Calculated properties

Formula & Space group & Case & Theory & Remark & Result \\
\hline
Rb1 S3 Se1 Zr2 & Cmcm & - & r2SCAN+rVV10 & - & mean surface energy of the equilibrium shape 0.43 J/m²; elongation of the equilibrium shape 1.03; formation energy of a 5 nm particle -1.608 eV per atom \\
Co3 Ga1 Hf2 & P63/mmc & - & r2SCAN & - & shear modulus 79 GPa; Young's modulus 202 GPa \\
Ge1 O6 Si2 & C2 & - & r2SCAN+rVV10 & - & density-of-states mass of the electrons 0.51 mₑ; density-of-states mass of the holes 10.46 mₑ; electrons' least distance to the next band, among the states near their edge 3.65 eV; electron mass in the lightest direction 0.49 mₑ; electron mass in the heaviest direction 0.57 mₑ; distance from the electrons' edge to the other spin's 0.00 eV \\
Rb2MgBr4 & I4/mmm & - & r2SCAN+rVV10 & - & energy of formation -1.9 eV/atom \\
(001) Ga4 K1 Na3 Te8 surface & Cc & - & r2SCAN+rVV10 & from the mean of two faces 0.4 eV apart & semilocal electron affinity 3.81 eV; semilocal ionisation energy 5.19 eV \\
(40-41) As5 Ho3 O12 surface & R3 & - & r2SCAN & perhaps lowered by a distortion & surface energy 0.8 J/m2 \\
(211) L21 Au2CuAl surface & - & - & PBEsol & - & surface energy 1.2 J/m2 \\
LuSbBr3 & P-3 & - & HSE06 & - & theoretical band gap 1.6 eV \\
(112) La6 Rh5 surface & Pnnm & - & r2SCAN & - & surface energy 1.0 J/m2 \\
I8 In2 Sr1 & C2/m & - & r2SCAN+rVV10, harmonic & - & lowest optical phonon at Γ (negative if imaginary) by r2SCAN 22 cm⁻¹; highest phonon at Γ without the LO shift by r2SCAN 197 cm⁻¹; lowest phonon among the waves that double the cell (negative if imaginary) by r2SCAN 12 cm⁻¹; most imaginary phonon (negative, or 0 if there is none) by r2SCAN 0 cm⁻¹; top of the phonon spectrum by r2SCAN 207 cm⁻¹; mean phonon frequency by r2SCAN 82 cm⁻¹ \\
Cu2 Dy1 Lu1 O4 & R-3m & - & r2SCAN & - & holes' distance to the next band at their edge 0.02 eV \\
(20-9) O19 Ti10 surface & C2/m & - & r2SCAN & - & surface energy 0.9 J/m2 \\
Al1 Nb1 O6 Ti1 & I4 & - & PBEsol & - & volume 13 Å³/atom \\
Cu1 Na2 O8 S2 & P-1 & - & r2SCAN+U+rVV10 & the magnetic order is undecided & largest atomic moment 0.72 μB; magnetisation 0.07 T; lead of parallel spins over the best other order 0.0 meV per magnetic atom \\
Al3 Ir1 Ta2 & P4/mmm & - & r2SCAN & - & volume 16 Å³/atom \\
Mg8MoSn7Sb15I & P1 & - & r2SCAN+rVV10 & - & theoretical band gap 0.4 eV \\
Al1 Cu3 O6 Sc2 & P-3m1 & - & HSE06 & - & theoretical least direct gap 3.64 eV \\
Al2 Ba1 Ga1 Li1 N4 & P42/m & - & r2SCAN+rVV10 & - & energy of formation -1.1 eV/atom \\
O7 Rb2 W2 & C2/c & - & r2SCAN & - & volume 20 Å³/atom \\
ordered InAs0.25P0.75 & Pmn21 & - & r2SCAN+rVV10 & - & net moment 0.0 μB/atom \\
BiTe2 & P-3m1 & - & r2SCAN+rVV10 & - & volume 33 Å³/atom \\
(0001) Ba3 O9 Ru2 Sr1 surface & P63/mmc & - & r2SCAN & perhaps lowered by a distortion & surface energy 0.9 J/m2 \\
A15 Mo3Os & Pm-3n & (110) surface & r2SCAN & - & work function 4.4 eV \\
rhombohedral Sb2Te3 & R-3m & hydrogen interstitial defect (H_i) & the study of a defect (r2SCAN+rVV10, against HSE06's band edges) & - & defect's formation energy in mid-gap, under the growth that favours it 1.74 eV \\
(10-1) As2 Ba10 Se7 surface & P21/c & - & r2SCAN & - & surface energy 0.4 J/m2 \\
B3 Li1 Na2 Si3 & P63/mcm & - & r2SCAN & - & energy of formation -0.1 eV/atom \\
Al1 Ir2 Mg1 & P4/mmm & - & r2SCAN & - & density 12.91 g/cm³; energy above competing phases 2 meV/atom; cohesive energy 5.66 eV/atom; states at Fermi level 0.23 per eV per atom \\
Tl3Sc5O12 & Pm & - & r2SCAN & - & theoretical least direct gap 1.79 eV \\
1T-NbTe2 & - & - & r2SCAN+rVV10 & - & exfoliation energy 24.3 meV/Å² \\
Bi3 O6 Y1 & P2/c & - & r2SCAN+U & - & volume 17 Å³/atom \\
NaGaSe2 & I4/mcm & - & HSE06 & - & theoretical least direct gap 2.77 eV; theoretical band gap with spin-orbit coupling 2.58 eV \\
B2 Fe1 & Pnma & - & r2SCAN & - & density 5.90 g/cm³; cohesive energy 5.65 eV/atom \\